Calculations on Mo2Al intermetallic (space group Fmmm) with DFT-r2SCAN yield a mean density of states in a window of roughly ±0.2 eV centred on E_F of 0.590 states/eV per atom, a mean Fermi speed of 5.691 10⁵ m/s, a free-carrier plasma energy averaged over all directions of 6.082 eV and a product of resistivity and electron mean free path, averaged over directions of 8.446 10⁻¹⁶ Ω m².
With SevenNet-l3i5+D3(BJ) (machine-learned potential), we obtain for RbLiZn3O4 (rubidium lithium zinc oxide) (space group Cm) a lowest zone-center optical phonon frequency (negative if imaginary) of 91.48 cm^-1.
With GW (G0W0 from r²SCAN), we obtain for K4H2ClBr (space group P2/m) a computed direct band gap of 6.461 eV.
Calculations on MoNa2OF5 (space group I4mm) with DFT-r2SCAN yield a magnetic moment per atom of 0.11 μ_B/atom.